First-principles data

- ferroelectric LiTaO<sub>3</sub>, platinum replacing tantalum (Pt<sub>Ta</sub>): HSE06 distance between Pt and its nearest neighbor O in the 0 charge state 1.92 Å, platinum displacement from the lattice site in the 0 charge state 0.09 Å, distance between Pt and its nearest neighbor O in the -1 charge state 1.99 Å, platinum displacement from the lattice site in the -1 charge state 0.11 Å, distance between Pt and its nearest neighbor O in the -2 charge state 2.01 Å, platinum displacement from the lattice site in the -2 charge state 0.10 Å
- fluorite CeO<sub>2</sub>, platinum replacing cerium (Pt<sub>Ce</sub>): r2SCAN distance between Pt and its nearest neighbor O in the +6 charge state 1.93 Å, platinum displacement from the lattice site in the +6 charge state 0.50 Å, distance between Pt and its nearest neighbor O in the +3 charge state 1.90 Å, platinum displacement from the lattice site in the +3 charge state 0.27 Å, distance between Pt and its nearest neighbor O in the +2 charge state 1.94 Å, platinum displacement from the lattice site in the +2 charge state 0.25 Å